Task: estimate the r2SCAN result for MnMo3V6 (space group P21/m).
Answer: formation energy -0.10 eV per atom